Computed values

AM05 run on ordered Cd₀.₁₂₅Zn₀.₈₇₅S₀.₇₅Te₀.₂₅ (Cm, No. 8), substitutional antimony on the tellurium site (next to 1 Cd and 3 Zn), 1 out of 4 (remark: doubtful) finished: net magnetic moment of the simulation cell (spin only) = 0.329 Bohr magnetons, largest single-site spin moment (m_max) = 0.127 Bohr magnetons
r²SCAN run on InGa₂As₂Sb (I4̄m2, No. 119), substitutional magnesium on the gallium site, 1 out of 10 (remark: doubtful) finished: net magnetic moment of the simulation cell (spin only) = 0.250 Bohr magnetons, largest single-site spin moment (m_max) = 0.033 Bohr magnetons